Calculated properties

Compound & Symmetry & Case & Functional & Remark & Result \\
\hline
RbCa2TaO5 & Immm & - & GGA-PBEsol & - & formation energy -2.85 eV per atom \\
GaO$_{4}$Ta & Cmmm & uniaxial strain ε = +3% along [010] & MS2 & - & energy relative to the unstrained cell 6.234 meV/atom; uniaxial stress, positive in tension 5.352 GPa \\
AsIn$_{5}$N$_{4}$ & Imm2 & - & PET-OMat-S (machine-learned potential) & - & formation energy 0.07 eV per atom \\
S$_{3}$SeSn$_{2}$ & C2 & - & GGA-PBEsol & - & static dielectric constant 11.1 \\
Mg4LaCd & P4/mmm & - & AM05+SOC & doubtful: it includes the strain energy of another functional's geometry & formation energy -0.08 eV per atom \\
SrPtP & P63/mmc & - & GGA-PBEsol & - & volume 21.5 Å³ per atom \\
Cu$_{6}$InRh$_{3}$Sn$_{2}$ & C2/m & +3% shear deformation between [010] and [100] & r²SCAN & - & lowest optical phonon at the zone centre (negative if imaginary) 71.44 cm⁻¹ \\
ZnGaNO & Pca21 & - & BLYP & - & theoretical band gap 1.55 eV \\